Computed values

[HSE06 ΔSCF on r2SCAN geometries] germanium, (B_Ge + Sb_Ge) complex, at the measured lattice, charge 0, atom: Sb with 1 B at 2.33 Å and 3 Ge at 2.65 Å, part of the defect (remark: such values missed their lab check, which had only other elements; one k-point can split like atoms by about 0.3 eV): Sb 3d core-level shift with respect to Sb_Ge in the +1 charge state = -0.24 eV
[PBEsol ΔSCF on r2SCAN geometries] zinc-blende GaSb (F-43m), O on Sb's site, charge +1, atom: Sb with 4 Ga at 2.60 to 2.68 Å, 5.0 Å from the defect (remark: such values missed their lab check, which had only other elements; one k-point can split like atoms by about 0.3 eV): Sb 3d core-electron binding energy shift (ΔCEBE) relative to the pristine lattice = 0.24 eV